First-principles data

| Formula | System | Method | Remark | Bader charge of the reacting Rh atom at the transition state [e] | Bader charge of the reacting C atom at the transition state [e] | Bader charge of the reacting H atom at the transition state [e] |
|---|---|---|---|---|---|---|
| bare Rh(111) surface | reaction Hf(NMe2)4 → C8H23HfN4* + H* (by C-H scission; Hf(NMe2)4 = tetrakis(dimethylamido)hafnium) at a full inhibitor layer of aniline (bound by aniline → C6H6N* + ½ H2; 3.0 per nm²), less one molecule per cell,, simulation cell cross-section 0.99 nm² | r2SCAN+rVV10 | r2SCAN+rVV10's magnetism here may be an artefact | 0.03 | 0.40 | -0.04 |